Relaxed structures from a DFT study of Ni on Si's site at the C core of the Lomer edge dislocation in SiC (F-43m)

They can include metastable forms and reference structures, such as a clean host or a free molecule. Learned potentials proposed many of the starting structures, and made any amorphous part.

The defect in the dipole's cell (C280NiSi279, net moment 2 μB), relaxed in r2SCAN:
560
Lattice="15.3561 -15.482 -1.5404 15.3562 15.482 1.5401 0 0 12.3218" pbc="T T T"
Si 15.312 -13.824 0
C 13.913 -12.658 0
C 16.966 -12.728 0
Si 15.747 -9.397 0
Si 18.825 -9.442 0
Si 12.739 -9.322 0
Si 9.73 -9.209 0
C 20.43 -8.352 0
C 14.276 -8.264 0
C 17.313 -8.302 0
C 8.189 -8.196 0
C 11.272 -8.209 0
Si 6.65 -5.162 0
Si 9.727 -5.162 0
Si 12.736 -5.07 0
Si 15.733 -4.986 0
Si 18.821 -4.946 0
Si 21.965 -4.879 0
Si 25.12 -4.88 0
C 8.189 -4.177 0
C 5.179 -4.059 0
C 11.198 -4.058 0
C 14.164 -3.904 0
C 17.215 -3.857 0
C 20.34 -3.788 0
C 26.747 -3.792 0
C 23.543 -3.693 0
Si 7.038 -1.04 0
Si 9.339 -1.041 0
Si 4.177 -0.677 -0.001
Si 12.197 -0.676 0
Si 1.124 -0.585 0
Si 15.25 -0.58 0
Si 18.355 -0.512 0
Si 28.73 -0.52 0.001
Si 21.55 -0.363 0
Si 25.535 -0.368 0.001
C 15.065 -14.911 1.539
Si 14.073 -11.57 1.54
Si 17.119 -11.631 1.539
C 18.757 -10.56 1.541
C 15.662 -10.49 1.531
C 12.678 -10.378 1.54
Si 8.189 -7.184 1.54
Si 11.275 -7.188 1.54
Si 14.288 -7.195 1.536
Si 17.325 -7.191 1.54
Si 20.433 -7.202 1.54
Si 23.542 -7.207 1.54
C 6.642 -6.177 1.54
C 9.737 -6.177 1.541
C 12.779 -6.118 1.539
C 15.788 -6.079 1.539
C 18.867 -6.071 1.539
C 21.987 -6.035 1.54
Si 8.189 -3.175 1.541
Si 5.251 -3.016 1.541
Si 11.126 -3.017 1.541
Si 14.041 -2.819 1.54
Si 17.097 -2.754 1.539
Si 20.258 -2.663 1.539
Si 26.83 -2.669 1.54
Si 23.544 -2.538 1.54
C 6.773 -2.049 1.541
C 9.605 -2.05 1.542
C 3.93 -1.758 1.54
C 12.445 -1.757 1.54
C 15.464 -1.667 1.54
C 18.56 -1.608 1.54
C 28.527 -1.616 1.54
C 21.772 -1.478 1.54
C 25.313 -1.484 1.54
Si 6.233 1.436 1.54
Si 10.14 1.436 1.54
Si 3.046 1.597 1.54
Si 13.327 1.599 1.54
Si 16.417 1.663 1.54
Si 19.438 1.76 1.54
Si 27.646 1.753 1.54
Si 22.254 2.086 1.54
Si 24.831 2.083 1.54
C 8.186 2.409 1.54
C 4.778 2.655 1.54
C 11.594 2.656 1.54
C 14.762 2.758 1.54
C 17.815 2.831 1.54
C 20.701 3.049 1.54
C 26.386 3.045 1.54
C 23.544 3.322 1.54
Si 6.62 5.946 1.54
Si 9.751 5.946 1.54
Si 12.902 6.04 1.54
Si 15.984 6.085 1.54
Si 18.994 6.163 1.54
Si 22.003 6.275 1.54
C 8.186 7.111 1.54
C 11.298 7.129 1.54
C 14.417 7.177 1.54
C 17.455 7.218 1.54
C 20.462 7.275 1.54
Si 18.997 10.41 1.54
Si 12.91 10.533 1.54
Si 16 10.492 1.54
C 14.516 11.62 1.54
C 17.568 11.575 1.54
Si 15.308 -13.825 3.079
C 13.902 -12.669 3.072
C 16.963 -12.727 3.078
Si 15.746 -9.398 3.077
Si 18.823 -9.44 3.081
Si 12.74 -9.324 3.08
Si 9.731 -9.209 3.08
C 20.429 -8.352 3.081
C 14.277 -8.265 3.072
C 17.312 -8.301 3.079
C 8.19 -8.196 3.081
C 11.274 -8.21 3.08
Si 6.651 -5.162 3.081
Si 9.73 -5.164 3.081
Si 12.741 -5.073 3.079
Si 15.735 -4.982 3.077
Si 18.825 -4.94 3.076
Si 21.966 -4.878 3.08
Si 25.121 -4.88 3.08
C 8.191 -4.179 3.082
C 5.18 -4.059 3.081
C 11.201 -4.061 3.083
C 14.166 -3.904 3.08
C 17.217 -3.854 3.078
C 20.342 -3.785 3.078
C 26.748 -3.792 3.081
C 23.544 -3.692 3.08
Si 7.039 -1.039 3.081
Si 9.338 -1.04 3.082
Si 4.177 -0.677 3.082
Si 12.198 -0.676 3.081
Si 1.124 -0.585 3.08
Si 15.25 -0.581 3.081
Si 18.355 -0.513 3.08
Si 28.73 -0.52 3.08
Si 21.55 -0.364 3.08
Si 25.535 -0.368 3.079
C 5.896 0.377 3.081
C 10.478 0.377 3.081
C 2.797 0.515 3.081
C 13.576 0.516 3.081
C 16.664 0.578 3.081
C 19.761 0.675 3.081
C 27.32 0.665 3.078
C 22.723 1.069 3.08
C 24.36 1.066 3.08
Si 8.185 3.578 3.081
Si 4.904 3.762 3.081
Si 11.467 3.762 3.081
Si 14.607 3.851 3.081
Si 17.657 3.919 3.081
Si 20.609 4.101 3.081
Si 26.478 4.096 3.081
Si 23.544 4.287 3.081
C 6.594 4.783 3.081
C 9.777 4.783 3.081
C 12.97 4.921 3.081
C 16.067 4.993 3.081
C 19.054 5.109 3.081
C 22.014 5.269 3.081
C 25.075 5.268 3.08
Si 11.295 8.278 3.081
Si 14.406 8.289 3.081
Si 17.445 8.286 3.081
Si 20.46 8.295 3.081
C 9.742 9.446 3.081
C 12.864 9.406 3.081
C 15.944 9.399 3.081
C 18.955 9.364 3.081
Si 14.635 12.721 3.081
Si 17.691 12.659 3.08
C 16.267 13.809 3.08
C 15.065 -14.91 4.621
Si 14.064 -11.581 4.614
Si 17.115 -11.626 4.628
C 18.752 -10.558 4.622
C 15.627 -10.529 4.554
C 12.673 -10.385 4.616
Si 8.192 -7.185 4.621
Si 11.283 -7.193 4.621
Si 14.314 -7.201 4.604
Si 17.331 -7.181 4.614
Si 20.433 -7.199 4.619
Si 23.542 -7.207 4.621
C 6.645 -6.178 4.621
C 9.742 -6.181 4.622
C 12.788 -6.124 4.623
C 15.795 -6.072 4.615
C 18.876 -6.059 4.612
C 21.989 -6.034 4.62
Si 8.19 -3.175 4.621
Si 5.252 -3.017 4.621
Si 11.128 -3.018 4.622
Si 14.042 -2.82 4.621
Si 17.098 -2.756 4.62
Si 20.258 -2.664 4.62
Si 26.831 -2.668 4.621
Si 23.544 -2.537 4.621
C 9.606 -2.05 4.622
C 6.774 -2.049 4.621
C 3.93 -1.759 4.621
C 12.447 -1.758 4.621
C 15.465 -1.668 4.621
C 18.56 -1.609 4.621
C 28.527 -1.614 4.621
C 21.772 -1.478 4.621
C 25.315 -1.482 4.62
Si 6.232 1.436 4.621
Si 10.14 1.436 4.621
Si 3.046 1.598 4.623
Si 13.327 1.599 4.621
Si 16.417 1.663 4.621
Si 27.642 1.749 4.617
Si 19.438 1.759 4.621
Si 22.253 2.086 4.621
Si 24.829 2.082 4.62
C 8.185 2.41 4.621
C 4.776 2.656 4.622
C 11.594 2.656 4.621
C 14.762 2.758 4.621
C 17.815 2.831 4.621
C 20.7 3.049 4.621
C 26.383 3.042 4.619
C 23.543 3.321 4.621
Si 6.619 5.947 4.621
Si 9.751 5.946 4.621
Si 12.902 6.04 4.621
Si 15.984 6.085 4.621
Si 18.994 6.163 4.621
Si 22.004 6.275 4.621
C 8.186 7.111 4.621
C 11.298 7.129 4.621
C 14.417 7.177 4.621
C 17.455 7.218 4.621
C 20.462 7.275 4.621
Si 18.998 10.41 4.621
Si 12.91 10.533 4.621
Si 16 10.492 4.621
C 14.517 11.62 4.621
C 17.568 11.575 4.621
Si 15.308 -13.823 6.161
C 13.907 -12.662 6.161
C 16.963 -12.726 6.161
Si 12.754 -9.356 6.161
Ni 15.78 -9.42 6.161
Si 18.812 -9.438 6.161
Si 9.736 -9.214 6.161
C 14.269 -8.25 6.162
C 20.431 -8.347 6.161
C 8.195 -8.197 6.161
C 11.289 -8.215 6.161
C 17.36 -8.227 6.161
Si 6.652 -5.163 6.161
Si 9.732 -5.165 6.161
Si 12.744 -5.075 6.161
Si 15.735 -4.986 6.161
Si 18.824 -4.944 6.161
Si 21.967 -4.878 6.161
Si 25.121 -4.88 6.161
C 8.192 -4.179 6.161
C 5.181 -4.06 6.161
C 11.203 -4.062 6.161
C 14.167 -3.905 6.161
C 17.217 -3.857 6.161
C 20.342 -3.787 6.161
C 26.748 -3.792 6.161
C 23.544 -3.692 6.161
Si 7.039 -1.039 6.161
Si 9.339 -1.04 6.161
Si 4.176 -0.677 6.161
Si 12.198 -0.676 6.161
Si 1.124 -0.584 6.161
Si 15.25 -0.581 6.161
Si 18.355 -0.514 6.161
Si 28.73 -0.518 6.161
Si 21.55 -0.364 6.161
Si 25.535 -0.367 6.161
C 5.896 0.377 6.161
C 10.478 0.377 6.161
C 2.797 0.514 6.161
C 13.576 0.516 6.161
C 16.664 0.578 6.161
C 19.761 0.674 6.161
C 27.321 0.667 6.16
C 22.723 1.069 6.161
C 24.36 1.066 6.161
Si 8.184 3.578 6.161
Si 4.901 3.764 6.162
Si 11.466 3.762 6.161
Si 14.607 3.851 6.161
Si 17.657 3.919 6.161
Si 20.609 4.101 6.161
Si 26.474 4.092 6.159
Si 23.543 4.286 6.161
C 6.592 4.784 6.161
C 9.776 4.783 6.161
C 12.97 4.922 6.161
C 16.067 4.993 6.161
C 19.054 5.109 6.161
C 22.014 5.269 6.161
C 25.074 5.267 6.16
Si 11.295 8.278 6.161
Si 14.406 8.289 6.161
Si 17.445 8.286 6.161
Si 20.461 8.295 6.161
C 9.742 9.446 6.161
C 12.864 9.406 6.161
C 15.944 9.399 6.161
C 18.955 9.363 6.161
Si 14.635 12.722 6.161
Si 17.691 12.659 6.161
C 16.267 13.81 6.161
C 15.065 -14.91 7.701
Si 14.064 -11.581 7.708
Si 17.115 -11.626 7.693
C 18.751 -10.558 7.7
C 12.672 -10.385 7.707
Si 8.192 -7.185 7.701
Si 11.283 -7.193 7.702
Si 14.314 -7.2 7.719
Si 17.331 -7.181 7.708
Si 20.433 -7.199 7.703
Si 23.542 -7.207 7.701
C 6.644 -6.178 7.701
C 9.742 -6.181 7.7
C 12.788 -6.124 7.7
C 15.794 -6.072 7.707
C 18.875 -6.06 7.71
C 21.989 -6.034 7.702
Si 8.19 -3.175 7.701
Si 5.252 -3.017 7.701
Si 11.128 -3.018 7.701
Si 14.042 -2.82 7.702
Si 17.098 -2.756 7.702
Si 20.258 -2.664 7.702
Si 26.831 -2.668 7.701
Si 23.544 -2.537 7.701
C 9.606 -2.05 7.701
C 6.774 -2.049 7.701
C 3.93 -1.759 7.701
C 12.447 -1.758 7.701
C 15.465 -1.668 7.701
C 18.56 -1.609 7.701
C 28.527 -1.614 7.701
C 21.772 -1.478 7.701
C 25.315 -1.482 7.701
Si 6.231 1.436 7.701
Si 10.14 1.436 7.701
Si 3.043 1.598 7.701
Si 13.327 1.599 7.701
Si 16.417 1.663 7.701
Si 19.438 1.759 7.701
Si 27.644 1.752 7.701
Si 22.253 2.086 7.701
Si 24.83 2.082 7.701
C 8.184 2.41 7.701
C 4.775 2.656 7.701
C 11.594 2.656 7.701
C 14.762 2.758 7.701
C 17.815 2.831 7.701
C 20.7 3.049 7.701
C 26.383 3.043 7.701
C 23.543 3.321 7.701
Si 6.618 5.946 7.701
Si 9.751 5.945 7.701
Si 12.902 6.04 7.701
Si 15.984 6.085 7.701
Si 18.995 6.163 7.701
Si 22.006 6.274 7.701
C 8.185 7.112 7.701
C 11.298 7.129 7.701
C 14.417 7.177 7.701
C 17.456 7.218 7.701
C 20.464 7.274 7.701
Si 18.998 10.41 7.701
Si 12.911 10.533 7.701
Si 16 10.492 7.701
C 14.517 11.62 7.701
C 17.568 11.575 7.701
C 15.626 -10.528 7.768
Si 15.308 -13.825 9.243
C 13.902 -12.67 9.25
C 16.962 -12.727 9.243
Si 15.746 -9.397 9.245
Si 18.822 -9.44 9.241
Si 12.739 -9.324 9.242
Si 9.731 -9.209 9.242
C 20.429 -8.352 9.241
C 17.311 -8.301 9.243
C 8.19 -8.196 9.242
C 11.273 -8.21 9.242
Si 6.651 -5.163 9.241
Si 9.73 -5.164 9.241
Si 12.741 -5.073 9.244
Si 15.735 -4.982 9.246
Si 18.825 -4.94 9.246
Si 21.966 -4.878 9.242
Si 25.121 -4.88 9.241
C 8.191 -4.179 9.241
C 5.18 -4.059 9.241
C 11.201 -4.061 9.24
C 14.166 -3.903 9.243
C 17.217 -3.854 9.244
C 20.342 -3.785 9.244
C 26.748 -3.792 9.241
C 23.544 -3.692 9.242
Si 7.038 -1.039 9.241
Si 9.338 -1.04 9.241
Si 4.176 -0.677 9.241
Si 12.198 -0.676 9.241
Si 1.124 -0.584 9.242
Si 15.25 -0.581 9.242
Si 18.355 -0.514 9.242
Si 28.73 -0.518 9.241
Si 21.55 -0.364 9.242
Si 25.535 -0.367 9.242
C 5.896 0.377 9.241
C 10.477 0.377 9.241
C 2.797 0.514 9.241
C 13.576 0.516 9.241
C 16.664 0.578 9.242
C 19.761 0.675 9.242
C 27.321 0.667 9.242
C 22.723 1.069 9.242
C 24.36 1.066 9.242
Si 8.184 3.578 9.241
Si 4.901 3.764 9.241
Si 11.466 3.762 9.242
Si 14.607 3.851 9.242
Si 17.657 3.919 9.241
Si 20.609 4.101 9.241
Si 26.474 4.092 9.244
Si 23.543 4.286 9.242
C 6.592 4.784 9.241
C 9.776 4.783 9.242
C 12.97 4.921 9.242
C 16.067 4.993 9.242
C 19.054 5.109 9.241
C 22.014 5.27 9.242
C 25.074 5.267 9.242
Si 11.295 8.278 9.242
Si 14.406 8.289 9.242
Si 17.445 8.286 9.242
Si 20.461 8.295 9.242
C 9.742 9.446 9.242
C 12.864 9.406 9.241
C 15.944 9.399 9.241
C 18.955 9.363 9.241
Si 14.635 12.722 9.241
Si 17.691 12.659 9.241
C 16.267 13.81 9.241
C 14.276 -8.265 9.25
C 15.065 -14.911 10.783
Si 14.073 -11.57 10.782
Si 17.119 -11.631 10.783
C 18.757 -10.56 10.781
C 15.662 -10.49 10.791
C 12.678 -10.378 10.782
Si 8.189 -7.184 10.782
Si 11.275 -7.188 10.782
Si 14.288 -7.195 10.786
Si 17.325 -7.191 10.782
Si 20.433 -7.202 10.782
Si 23.542 -7.207 10.782
C 6.642 -6.177 10.782
C 9.737 -6.177 10.782
C 12.779 -6.118 10.783
C 15.788 -6.079 10.783
C 18.867 -6.071 10.783
C 21.987 -6.035 10.782
Si 8.189 -3.175 10.781
Si 5.252 -3.017 10.782
Si 11.126 -3.017 10.781
Si 14.041 -2.819 10.782
Si 17.097 -2.754 10.783
Si 20.258 -2.663 10.783
Si 26.83 -2.668 10.782
Si 23.544 -2.537 10.782
C 6.773 -2.049 10.781
C 9.605 -2.05 10.781
C 3.93 -1.759 10.781
C 12.445 -1.757 10.782
C 15.464 -1.667 10.782
C 18.56 -1.608 10.782
C 28.527 -1.614 10.782
C 21.772 -1.478 10.782
C 25.315 -1.482 10.782
Si 6.232 1.436 10.781
Si 10.14 1.435 10.782
Si 3.046 1.598 10.779
Si 13.327 1.599 10.782
Si 16.417 1.663 10.782
Si 27.642 1.748 10.786
Si 19.438 1.76 10.782
Si 22.253 2.086 10.782
Si 24.829 2.082 10.782
C 8.185 2.41 10.782
C 4.776 2.656 10.781
C 11.594 2.656 10.782
C 14.762 2.758 10.782
C 17.815 2.831 10.782
C 20.7 3.05 10.782
C 26.383 3.042 10.783
C 23.543 3.322 10.782
Si 6.619 5.947 10.782
Si 9.751 5.946 10.782
Si 12.902 6.04 10.782
Si 15.984 6.085 10.782
Si 18.994 6.163 10.782
Si 22.003 6.275 10.782
C 8.186 7.111 10.782
C 11.298 7.129 10.782
C 14.417 7.177 10.782
C 17.455 7.218 10.782
C 20.462 7.275 10.782
Si 18.998 10.41 10.782
Si 12.91 10.533 10.782
Si 16 10.492 10.782
C 14.516 11.62 10.782
C 17.568 11.575 10.782
C 5.897 0.377 12.322
C 10.477 0.377 12.322
C 2.797 0.515 12.321
C 13.575 0.516 12.322
C 16.664 0.578 12.322
C 19.761 0.675 12.322
C 27.32 0.665 12.324
C 22.723 1.07 12.322
C 24.36 1.066 12.322
Si 8.185 3.578 12.322
Si 4.904 3.762 12.322
Si 11.466 3.762 12.322
Si 14.607 3.851 12.322
Si 17.657 3.919 12.322
Si 20.609 4.101 12.322
Si 26.478 4.096 12.322
Si 23.544 4.287 12.322
C 6.594 4.784 12.322
C 9.777 4.783 12.322
C 12.97 4.921 12.322
C 16.067 4.993 12.322
C 19.054 5.109 12.322
C 22.014 5.269 12.322
C 25.075 5.268 12.322
Si 11.295 8.278 12.322
Si 14.406 8.289 12.322
Si 17.445 8.286 12.322
Si 20.46 8.295 12.322
C 9.742 9.446 12.322
C 12.864 9.406 12.322
C 15.944 9.399 12.322
C 18.955 9.364 12.322
Si 14.635 12.722 12.322
Si 17.691 12.659 12.322
C 16.267 13.81 12.322
